According to r2SCAN+rVV10 with HSE06 band edges, Fm-3m LiBr(100) on P-4m2 InGaP2(001) [zincblende (100)], fit 2 has a valence offset (film less substrate) of -2.25 eV and a conduction offset (film less substrate) of 2.10 eV.
According to r2SCAN+rVV10 with HSE06 band edges, Fm-3m NaF(100) on I4/mmm Sr4As2O(001), fit 2 has a valence offset (film less substrate) of -5.53 eV and a conduction offset (film less substrate) of 1.55 eV.
According to r2SCAN+rVV10 with HSE06 band edges, the pyroxene-type BiGaO₃(100)/SiO₂(001) (P4₁2₁2) heterojunction has a valence offset (film less substrate) of 2.03 eV and a conduction offset (film less substrate) of -2.59 eV.
According to r2SCAN+rVV10 with HSE06 band edges, the InSe(0001) (P6₃/mmc)/rhombohedral CdCl₂(0001) heterojunction has a valence offset (film less substrate) of 3.21 eV and a conduction offset (film less substrate) of -0.534 eV.
At the r2SCAN+rVV10 with HSE06 band edges level, the cubic AgCl(100)/monoclinic LaTaO₄(100) heterojunction, fit 3 shows a valence offset (film less substrate) of 1.14 eV and a conduction offset (film less substrate) of -1.50 eV.
According to r2SCAN+rVV10 with HSE06 band edges, the cubic InSb(110)/trigonal Sm₂O₂Se(011̄1) heterojunction (remark: 4f levels left out) has a valence offset (film less substrate) of 1.36 eV and a conduction offset (film less substrate) of -1.52 eV.
At the r2SCAN+rVV10 with HSE06 band edges level, the cubic NaF(100)/trigonal B₂O₃(011̄1) heterojunction shows a valence offset (film less substrate) of 0.425 eV and a conduction offset (film less substrate) of 0.747 eV.
According to r2SCAN+rVV10 with HSE06 band edges, the tetragonal MgF₂(100)/hexagonal GaS(0001) heterojunction has a valence offset (film less substrate) of -5.21 eV and a conduction offset (film less substrate) of 2.14 eV.
At the r2SCAN+rVV10 with HSE06 band edges level, the cubic BaSe(100)/orthorhombic GeAsSe(001) heterojunction shows a valence offset (film less substrate) of 1.03 eV and a conduction offset (film less substrate) of 1.42 eV.
According to r2SCAN+rVV10 with HSE06 band edges, F-43m CuI(110) on Pnma GeS(100), fit 2 has a valence offset (film less substrate) of 0.934 eV and a conduction offset (film less substrate) of 1.80 eV.
At the r2SCAN+rVV10 with HSE06 band edges level, the rhombohedral Al₂O₃(0001)/α-AlAsO₄(0001) heterojunction, fit 2 shows a valence offset (film less substrate) of 0.620 eV and a conduction offset (film less substrate) of 2.58 eV.
At the r2SCAN+rVV10 with HSE06 band edges level, the rhombohedral Ga₂O₃(011̄2)/α-SnWO₄(010) heterojunction shows a valence offset (film less substrate) of -2.13 eV and a conduction offset (film less substrate) of 0.722 eV.
At the r2SCAN+rVV10 with HSE06 band edges level, the cubic BaTe(100)/orthorhombic Rb₂PtS₂(001) heterojunction shows a valence offset (film less substrate) of -1.19 eV and a conduction offset (film less substrate) of -1.55 eV.
At the r2SCAN+rVV10 with HSE06 band edges level, the orthorhombic TlAgTe(001)/hexagonal MoSe₂(0001) heterojunction shows a valence offset (film less substrate) of 0.696 eV and a conduction offset (film less substrate) of 0.174 eV.
At the r2SCAN+rVV10 with HSE06 band edges level, the TiO₂(112) (I4₁/amd)/cubic AlAs(110) heterojunction shows a valence offset (film less substrate) of -3.13 eV and a conduction offset (film less substrate) of -1.52 eV.
According to r2SCAN+rVV10 with HSE06 band edges, the cubic CaF₂(110)/trigonal Rb₂PtC₂(101̄0) heterojunction has a valence offset (film less substrate) of -5.22 eV and a conduction offset (film less substrate) of 2.79 eV.
According to r2SCAN+rVV10 with HSE06 band edges, the cubic CaF₂(110)/orthorhombic LaGaO₃(001) heterojunction has a valence offset (film less substrate) of -3.32 eV and a conduction offset (film less substrate) of 0.666 eV.
According to r2SCAN+rVV10 with HSE06 band edges, the cubic Ar(100)/C-type Lu₂O₃(100) heterojunction, fit 2 has a valence offset (film less substrate) of -5.40 eV and a conduction offset (film less substrate) of -0.707 eV.
At the r2SCAN+rVV10 with HSE06 band edges level, Cmce Bi2TeO6(010) on F-43m BN(100), fit 2 shows a valence offset (film less substrate) of -1.63 eV and a conduction offset (film less substrate) of -4.46 eV.
At the r2SCAN+rVV10 with HSE06 band edges level, the ilmenite-type CaSnO₃(101̄4)/tetragonal BaWO₄(001) heterojunction shows a valence offset (film less substrate) of 0.593 eV and a conduction offset (film less substrate) of -0.820 eV.
According to r2SCAN+rVV10 with HSE06 band edges, the rock-salt KF(100)/cubic BN(100) heterojunction, fit 2 has a valence offset (film less substrate) of -6.31 eV and a conduction offset (film less substrate) of -3.70 eV.
According to r2SCAN+rVV10 with HSE06 band edges, the defect chalcopyrite ZnAl₂Se₄(100)/hexagonal MoS₂(0001) heterojunction has a valence offset (film less substrate) of -1.64 eV and a conduction offset (film less substrate) of 0.139 eV.
According to r2SCAN+rVV10 with HSE06 band edges, the hexagonal WSe₂(0001)/rhombohedral Ba₃As₂O₈(0001) heterojunction has a valence offset (film less substrate) of 0.918 eV and a conduction offset (film less substrate) of -3.94 eV.
At the r2SCAN+rVV10 with HSE06 band edges level, the zinc-blende ZnTe(110)/cubic LuNiSb(110) heterojunction shows a valence offset (film less substrate) of -1.44 eV and a conduction offset (film less substrate) of 0.252 eV.
According to r2SCAN+rVV10 with HSE06 band edges, F-43m ZnSe(110) on P4/n SrBr2(001) has a valence offset (film less substrate) of 1.08 eV and a conduction offset (film less substrate) of -2.08 eV.
At the r2SCAN+rVV10 with HSE06 band edges level, the tetragonal CuInS₂(110)/cubic LaN(100) heterojunction shows a valence offset (film less substrate) of 0.215 eV and a conduction offset (film less substrate) of 0.761 eV.
At the r2SCAN+rVV10 with HSE06 band edges level, the hexagonal BN(0001)/hexagonal Al₅C₃N(0001) heterojunction shows a valence offset (film less substrate) of -2.15 eV and a conduction offset (film less substrate) of 1.07 eV.
According to r2SCAN+rVV10 with HSE06 band edges, the cubic CdF₂(110)/tetragonal CuBSe₂(101) heterojunction has a valence offset (film less substrate) of -4.35 eV and a conduction offset (film less substrate) of -1.47 eV.
At the r2SCAN+rVV10 with HSE06 band edges level, the zinc-blende ZnTe(100)/hexagonal CdS(101̄0) heterojunction shows a valence offset (film less substrate) of 1.17 eV and a conduction offset (film less substrate) of 1.01 eV.
At the r2SCAN+rVV10 with HSE06 band edges level, Fm-3m NaH(100) on Ia-3 Sc2O3(100) shows a valence offset (film less substrate) of 0.932 eV and a conduction offset (film less substrate) of 0.142 eV.
According to r2SCAN+rVV10 with HSE06 band edges, Fm-3m MgS(100) on Ia-3 Lu2O3(100) has a valence offset (film less substrate) of 1.05 eV and a conduction offset (film less substrate) of -0.836 eV.
According to r2SCAN+rVV10 with HSE06 band edges, P63/mmc GaS(0001) on Pnnm InS(101) has a valence offset (film less substrate) of -0.563 eV and a conduction offset (film less substrate) of -0.173 eV.